Formula  Case  Functional  Remark  Peak cross-section of the O K-edge absorption (1st of 3 peaks) [Mb]  Peak cross-section of the O K-edge absorption (2nd of 3 peaks) [Mb]  Peak cross-section of the O K-edge absorption (3rd of 3 peaks) [Mb]
InGaZnO4 (amorphous, low density, 5.24 g/cm³)  O atom (neighbours Ga at 1.94 Å (which has 5 O), Zn at 1.97 Å (4 O), Zn at 2.09 Å (4 O), In at 2.16 Å (5 O)), defect-free, quenched sample 1, 1 eV broadening, energy scale calibrated to ZnO's measured peak  LAK with a full core hole on r2SCAN geometries  not checked against measurements; a learned potential made the glass  1.11  0.68  0.85